Calculated properties

compound, symmetry, theory, remark, energy relative to the composition-weighted average of UN2 and WN2 in their Fm-3m forms [meV per atom]
U3WN8, Pm-3m, r²SCAN, doubtful: the cell and its end members may not have kept one structure, 65.98